First-principles data

F interstitial defect in a low-density amorphous InGaZnO4 network (5.53 g cm⁻³), at a site where it rests at charge -1 as a fluoride ion, with F bonded to Ga at 2.01 Å, In at 2.26 Å, Fermi level at the conduction band minimum, against ½F2 | HSE06 hybrid DFT (remark: a learned potential made the glass; not checked against measurements; one site in one model) | formation energy of the defect in the -1 charge state: -3.31 eV
In-Ga-Zn oxide (amorphous, 5:1:3 metal atomic ratio), O atom (bonded to 3 In and 1 Ga; 3.19 Å from the defect) at interstitial H (charge -1; as H on metal; nearest metals In at 1.8 Å, Ga at 2.0 Å, Ga at 2.6 Å, Zn at 2.8 Å and In at 3.4 Å) | HSE06 on r2SCAN geometries (remark: such values missed their lab check; a learned potential made the glass; usually not the lowest form at this charge) | ¹⁷O C_Q: -3.25 MHz
α-phase Al2O3(0001) surface after hydroxylation, with an areal density of bridging OH of 15.3 nm⁻², reaction O-H* + BCl3 → O-BCl2* + HCl (first ligand exchange), 1.37 nm² cell | HSE06-D3(BJ)//r2SCAN+rVV10 (remark: r2SCAN+rVV10 missed its lab check on barriers) | energy barrier measured from the adsorbed state: 0.40 eV | transition-state energy relative to the separated reactants: -1.25 eV
amorphous indium-gallium oxide (3:1 In:Ga), O atom (bonded to 1 In and 2 Ga; 1.71 Å from the defect) at interstitial H (charge +1; as a hydroxyl; nearest metals In at 2.5 Å, In at 2.7 Å, In at 2.7 Å, Ga at 2.8 Å and Ga at 2.9 Å) | LAK on r2SCAN geometries (remark: such values missed their lab check; a learned potential made the glass; includes a lasting rearrangement of the glass) | ¹⁷O C_Q: -3.33 MHz
gaseous ZrF3(NH2)⁻, doublet, anion of: amidotrifluorozirconium | ωB97X-D3(BJ) | zero-point vibrational energy (ZPVE): 0.793 eV | ω_min (harmonic): 84 cm-1 | highest harmonic frequency: 3661 cm-1
amorphous gallium-zinc oxide (5:1 Ga:Zn), O atom (bonded to 2 Ga and 1 Zn at 1.84 to 2.01 Å), defect-free, quenched sample 2 | r2SCAN meta-GGA (remark: such values missed their lab check; a learned potential made the glass) | ¹⁷O C_Q: 5.67 MHz | EFG tensor asymmetry: 0.41
gaseous As(NH2)2⁺, singlet, cation of: diamidoarsenic | ωB97X-D3(BJ) | zero-point vibrational energy (ZPVE): 1.456 eV | ω_min (harmonic): 306 cm-1 | highest harmonic frequency: 3671 cm-1
the sublimation Zr2(thd)2(OiPr)6(s) → Zr2(thd)2(OiPr)6(g), molecular crystal, space group P-1, 1 formula unit per primitive cell, an ordered model of a disordered crystal | rev-vdW-DF2 (remark: this method missed its lab check on differences between like compounds; this functional's sublimation energies depend on the pseudopotentials) | static-lattice sublimation energy: 196.1 kJ/mol | enthalpy of sublimation at 298 K: 194.4 kJ/mol | static sublimation energy without molecular relaxation: 207.9 kJ/mol | molecular relaxation energy (gas-phase minimum minus isolated molecule at its crystal geometry): -11.8 kJ/mol
insertion reaction GeCl4 + SiF2 → GeCl3SiClF2 in the gas phase | ωB97X-D3(BJ) | d(Ge–Cl) of the broken bond in the product: 3.58 angstrom | Mayer bond order of the broken Ge-Cl bond in the product: 0.02 | new Ge–Si bond length in the product: 2.36 angstrom | MBO(Ge–Si) for the new bond in the product: 0.85 | new Si–Cl bond length in the product: 2.01 angstrom | MBO(Si–Cl) for the new bond in the product: 1.28
hcp Ru (10-12)[1-210] symmetric tilt grain boundary containing Ti, one solute atom per 0.69 nm² | RPBE (remark: only its sign in r2SCAN was checked against measurements) | Δ(2γ_int) per solute atom in the Rice-Wang model, solute in the as-cleaved position (negative = embrittling): -0.04 eV
amorphous indium-zinc oxide (1:1 In:Zn), In atom (bonded to 6 O; 3.94 Å from the defect) at interstitial H (charge +1; as a hydroxyl; nearest metals Zn at 2.4 Å, In at 2.5 Å, Zn at 2.6 Å, In at 2.6 Å and In at 2.7 Å) | r2SCAN meta-GGA (remark: not checked against measurements; a learned potential made the glass; without the cell's charged background, about 0.2 eV higher per unit of positive charge; with the core hole its sign may differ) | ΔE_B(In 1s, initial state) with respect to the pristine-film In average: 0.06 eV | initial-state ΔBE(In 1s) vs. the same atom without the defect: 0.02 eV
hydroxylated m-HfO2(-111) with terminal and bridging OH coverages of 2.3 and 2.3 nm⁻², O atom (in CH3O3S; bonded to S, and to Hf of the surface; one of 2 alike) of the adsorbed product of the step OH* + MeSO3H → O3SMe* + H2O, coverage 0.76 per nm² | r2SCAN ΔSCF on r2SCAN+rVV10 geometries (remark: its lab check passed, but had no case like this; the product may have lower forms) | O 1s binding energy (referenced to the vacuum level of the adsorbate-free surface, calibrated to one measured line): 537.47 eV | O 1s relative binding energy (substrate line set to zero): 2.26 eV | ΔBE_initial(O 1s) vs. substrate peak: 1.10 eV | O 1s final-state shift vs. the substrate line: 1.16 eV
capture of a free electron by vapor-phase MoO(OH) with dissociation to MoO⁻ + OH | ωB97M-V//ωB97X-D3(BJ) (remark: not checked against measurements; a ground state's spin is unsure) | 0 K thermochemical limit for the reaction: 3.77 eV
CH3CH + O → CH3C + OH reaction with all species adsorbed on Rh(111) | harmonic transition-state theory on rev-vdW-DF2 (remark: this method missed its lab check on barriers; only an estimate, as no saddle converged) | log10 of the forward rate constant in s⁻¹ at 200 °C, per site at unit coverages: 6.0 | log10 of the forward rate constant in s⁻¹ at 300 °C, per site at unit coverages: 7.3 | log10 of the forward rate constant in s⁻¹ at 400 °C, per site at unit coverages: 8.2 | lg(k_rev/s⁻¹) at 300 °C, site-normalised, unit coverages: 2.8
hydrolytic cleavage in water of the silicon–fluorine bond on a halogen-etched silicon surface modeled as a Si(SiH3)3–F cluster, 3 further explicit waters, in pure water, associative path | LC-ωPBE-D3(BJ)/SMD//B3LYP-D4 (remark: this method missed its lab check; the change with temperature is unreliable) | log10 of the per-bond transition state theory rate in s⁻¹ at 80 °C in pure H2O: 0.2 | log10 of the per-bond transition state theory rate in s⁻¹ at 160 °C in pure H2O: 0.9
WO3* → WO2* + O* on W(110) | rev-vdW-DF2 (remark: this method puts whole depositions too far uphill) | reaction energy at infinite separation of the adsorbed species: -1.05 eV